First-principles data

crystal & case & method & remark & lowest eigenvalue of the in-plane strain tensor of the electrode matched to the film (tension positive) [%] & maximum in-plane principal strain applied to the electrode to match the film (positive for tension) [%] \\
\hline
a shorted capacitor of wurtzite Ga0.67Sc0.33N (0001) between W(110) electrodes & 8 cation planes thick, ordered alloy with zigzag chains of the rarer cation, bcc W strained to fit the film, single domain & r2SCAN+rVV10 & not checked against measurements & -3.7 & 4.8 \\
short-circuited WN(0001)/Al0.86B0.14N(0001)/WN(0001) capacitor with a wurtzite film and W-terminated electrodes & 8 cation planes thick, ordered alloy with zigzag chains of the rarer cation, NiAs-type WN strained to fit the film, single domain & r2SCAN+rVV10 & not checked against measurements & -5.5 & -5.2 \\
wurtzite-type Al0.86Sc0.14N(0001) capacitor with Nb-terminated NbN(111) electrodes at zero bias & 8 cation planes thick, ordered alloy with zigzag chains of the rarer cation, rock-salt NbN strained to fit the film, abrupt single-domain model & r2SCAN+rVV10 & not checked against measurements & 1.6 & 1.9 \\
wurtzite-phase GaN(0001) capacitor with LaO-terminated LaNiO3(001) top and bottom electrodes shorted together & 8 cation planes thick, cubic perovskite LaNiO3 strained to fit the film, single domain & r2SCAN+rVV10 & not checked against measurements & -1.2 & 2.7 \\